Task: estimate the rev-vdW-DF2 result for CHC(O)CCHO on the (100) surface of iridium.
Answer: shortest C-Ir distance (adsorbate C, surface Ir) 2.02 Å, shortest O-Ir distance (adsorbate O, surface Ir) 2.12 Å, intra-adsorbate C–H bond length 1.10 Å, longest C-C bond length in the adsorbate 1.51 Å and longest C-O bond length in the adsorbate 1.36 Å